First-principles data

DFT (PBEsol) gives the Co solute atom at the (0001) surface of elemental ruthenium (Ru) in P6$_3$/mmc (Co replacing one surface-layer Ru atom every 8.1 Å along the foot of the close-packed, square-faceted A step, on unreconstructed vicinal (01$\bar{1}$9) with alternating A and B steps an average of 10.5 Å apart) a μ(Co) of 0.9 μ_B.
r2SCAN meta-GGA predicts that the Co_Cu–S_Cu defect pair in copper (Cu) in Fm$\bar{3}$m (cell with 108 lattice sites, actual separation 2.36 Å, nominal site separation 2.53 Å, 4 mutual host neighbours) (remark: a lower filling of the d orbitals may be missing) has a μ(Co) of 1.71 μ_B and a μ(S) of 0.00 μ_B.
PBEsol on r²SCAN geometries predicts that Co on Ti's site in TiSi in Pnma has a μ(Co) of 0 μ_B.